{"compound": "hexagonal gallium mononitride", "system": "Cu substituting for Ga, charge state -1, 1 unpaired electron, free-carrier scattering neglected, defect concentration 1×10²⁰ cm⁻³, directionally averaged", "method": "PBEsol (partly with r2SCAN force constants) + T-matrix and Boltzmann transport", "remark": "the same calculation in r2SCAN missed its lab check on dopants that give free carriers; the defect's scattering is probably a little low; leaves out scattering by the defect's spin or reorientation; sensitive to a small gap between the defect's levels", "lattice thermal conductivity (LTC) at T = 200 K [W/m·K]": 74.6, "lattice thermal conductivity (LTC) at T = 400 K [W/m·K]": 54.2, "lattice thermal conductivity (LTC) at T = 600 K [W/m·K]": 42.4}
{"compound": "ruthenium monoaluminide", "space_group": "Pm-3m, #221", "system": "free-standing (111) nanofilm (thickness 0.78 nm), 9 atomic layers, Al-terminated on both sides, ordered N adlayer of 6.5 atoms/nm² on the top surface, T = 300 K, transport along [10-1]", "method": "r²SCAN", "remark": "not checked against measurements; the adsorbed layer is unstable against desorbing as molecules", "ballistic conductance per unit width G/W [G₀/nm]": 4.53, "ballistic conductance normalised to cross-sectional area [×10¹⁵ S/m²]": 0.453, "ballistic conductance per unit area normalised by its bulk value": 0.333, "σ/σ_bulk (same constant τ)": 0.163, "G_bal/G_bal,clean along the same crystal direction": 0.915}
{"compound": "4H-SiC(0001), with one H on each top Si atom, after adsorbing 6.1 H per nm²", "system": "lateral cell area of 0.98 nm²", "method": "r2SCAN+rVV10", "remark": "a rebuilt layer, which a real surface needn't reach; on the hexagonally stacked one of this polytype's two terraces", "avg. Bader partial charge prior to modification, surface Si binding 1 added H [e]": 2.88, "mean Si–C back-bond length before modification, for back bonds that stay intact, surface Si bonded to 1 of the added H [Å]": 1.885, "average backbond length to C after the modification for surface Si bound to 1 of the added H (intact backbonds only) [Å]": 1.868}
{"compound": "decomposition AlBrCl2* → AlCl2* + Br* over Al-terminated γ-TiAl(110)", "method": "harmonic transition-state theory on rev-vdW-DF2", "remark": "this method missed its lab check on barriers", "lg(k_fwd/s⁻¹) at 200 °C": 11.3, "lg(k_fwd/s⁻¹) at 300 °C": 11.5, "lg(k_fwd/s⁻¹) at 400 °C": 11.7, "log10 kb (s⁻¹ per site, unit coverages) at 300 °C": 11.6, "log10 of the reactive sticking coefficient at 300 °C": 0.0}
{"compound": "bare Pt(111)", "system": "tricarbonyl(trimethylenemethane)ruthenium adsorbed on a full inhibitor layer of aniline (bound by aniline → aniline*; 1.8 per nm²), 1.67 nm² cell", "method": "r2SCAN+rVV10", "remark": "it binds more strongly between the inhibitors", "minimum interatomic distance between H of the adsorbed molecule and Pt of the substrate surface [Å]": 2.77, "height of the precursor Ru atom above the topmost heavy atom of the undisturbed layer [Å]": 2.3, "net QTAIM (Bader) charge of the adsorbed species [e]": -0.04}
{"compound": "non-crystalline HfO2 with 6.7 surface OH groups per square nanometer", "system": "reaction Hf(NMe2)4 → HfC8H24N4(H)* (in which the surface's O-H bond parts, with what it took from the surface in brackets; Hf(NMe2)4 = tetrakis(dimethylamido)hafnium) at a full inhibitor layer of iodoethane (bound by EtI → C2H5* + I*; 1.7 per nm²), 1.19 nm² surface unit cell, gas-phase pressure of 10 Pa", "method": "transition-state theory on optB88-vdW//r2SCAN+rVV10", "remark": "not checked against measurements; crowded by its periodic images; from a constrained structure, not a true saddle; one patch of a glass that a learned potential made; other bonds change too; the product can fall back, so it assumes a further step that takes 1 s; with estimated vibrations", "log10 of net reaction events per site per second at 150 °C, disregarding competing reactions": 3.2, "log10 of net reaction events per site per second at 250 °C, disregarding competing reactions": -1.4, "log10 of net reaction events per site per second at 350 °C, disregarding competing reactions": -4.5}
{"compound": "glassy In2O3", "system": "O atom (neighbours In at 2.04 Å (which has 6 O), In at 2.05 Å (5 O), In at 2.09 Å (5 O); 2.89 Å from the defect) at an O vacancy holding one H (charge +1; as H on metal; the missing O was bonded to 4 In; nearest metals In at 1.8 Å, In at 2.6 Å, In at 2.6 Å, In at 3.6 Å and In at 3.6 Å)", "method": "LAK on r2SCAN geometries", "remark": "such values missed their lab check; a learned potential made the glass; includes a lasting rearrangement of the glass", "¹⁷O NMR quadrupolar coupling parameter C_Q [MHz]": 4.30, "EFG asymmetry parameter η": 0.28}
{"compound": "Mg3Pd", "space_group": "P63/mmc, #194", "system": "r²SCAN geometry", "method": "LAK + Boltzmann transport with a constant mean free path", "remark": "not checked against measurements", "three-axis average of the transverse orbital MR at a field-mean free path product of 100 T nm [%]": 2.9, "three-axis average of the transverse orbital MR at a field-mean free path product of 1000 T nm [%]": 46, "longitudinal orbital MR (three-axis average, field × mean free path = 100 T nm) [%]": 1.7, "longitudinal orbital MR (three-axis average, field × mean free path = 1000 T nm) [%]": 25}
{"compound": "gas-phase dissociative ionization e⁻ + Te(OH)(OMe) → Te(OMe) + OH⁺ + 2 e⁻", "method": "ωB97M-V//ωB97X-D3(BJ)", "remark": "not checked against measurements", "thermochemical reaction threshold ΔE(0 K) [eV]": 15.80}
{"compound": "aluminum-doped HfO2 in the polar Pca2_1 phase, Al on 6.25% of cation sites with compensating V_O on 1.56% of O sites", "system": "uniform cation-plane-crossing switching path through Pbcm (oxygen crosses), (001) film, ε_biax = -1%, one quasirandom Hf30Al2O63 cell", "method": "LDA", "remark": "not checked against measurements", "ferroelectric switching barrier [meV per formula unit]": 143.9, "end-point energy difference of the switching path (final minus initial) at fixed dopant arrangement [meV per formula unit]": 13.6, "half of the polarisation reversal 2P_s along the c-axis [μC/cm²]": 70.5}
{"compound": "alpha-quartz silicon(IV) oxide", "system": "As substituting for Si, net charge -1 e", "method": "r²SCAN", "average Bader charge of 2 O atoms 1.8 Å from the defect center [e]": -1.42, "average Bader charge of 2 O atoms 1.9 Å from the defect center [e]": -1.48, "average Bader charge of 4 Si atoms 3.2 Å from the defect center [e]": 3.21, "average Bader charge of 2 O atoms 3.4 Å from the defect center [e]": -1.62, "average Bader charge of 2 O atoms 3.6 Å from the defect center [e]": -1.62, "average Bader charge of 3 O atoms 3.8 Å from the defect center [e]": -1.62}
{"compound": "amorphous In-Zn-O with In:Zn = 1:5", "system": "Zn atom (bonded to 4 O; 3.40 Å from the defect) at an O vacancy holding one H (charge -1; as H on metal; the missing O was bonded to 1 In and 3 Zn; nearest metals Zn at 1.8 Å, Zn at 2.2 Å, In at 2.3 Å, Zn at 2.5 Å and Zn at 3.1 Å)", "method": "LAK on r2SCAN geometries", "remark": "such values missed their lab check; a learned potential made the glass; it may ionize in a larger cell; metals trap two of the electrons, and in HSE06 such forms are almost never as stable as charge +1", "⁶⁷Zn C_Q [MHz]": 16.4}
{"compound": "otherwise clean Si(001)-2×1, with its top three layers of Ge", "system": "reaction Cl* + H* → HCl(g) (recombinative desorption) at the two atoms of one dimer (Ge-Cl and Ge-H), 2.36 nm² slab cell", "method": "HSE06-D3(BJ)//r2SCAN+rVV10", "remark": "r2SCAN+rVV10 missed its lab check on barriers", "barrier height [eV]": 1.91, "reverse reaction barrier relative to the adsorbed product state [eV]": 0.06}
{"compound": "gas-phase reaction WHBr3 → WBr2 + HBr", "method": "r2SCAN-D4//PBE0-D3(BJ)", "remark": "not checked against measurements; the products need a change of spin", "one-step activation enthalpy at 298 K [kJ mol⁻¹]": 314.3}
{"compound": "scandium", "space_group": "P63/mmc, #194", "system": "intrinsic I1 fault on the (0001) plane", "method": "r²SCAN", "remark": "rough", "dilatation normal to the fault plane [Å]": 0.05}
{"compound": "amorphous InGaZnO4 (cooled at 270 K/ps)", "system": "O atom (bonded to 2 In, 1 Ga and 1 Zn at 1.91 to 2.30 Å), defect-free, quenched sample 1", "method": "LAK on r2SCAN geometries", "remark": "such values missed their lab check; a learned potential made the glass", "¹⁷O NMR quadrupolar coupling parameter C_Q [MHz]": -2.52}